First-principles data

- eta2-AlCu: DFT-PBE density of states within about 0.2 eV of the Fermi energy 0.198 states/eV per atom
- dyscrasite (Ag3Sb) (space group Pmm2, #25): DFT (LDA) density of states within about 0.2 eV of the Fermi energy 0.278 states/eV per atom, mean Fermi velocity ⟨vF⟩ 9.337 10⁵ m/s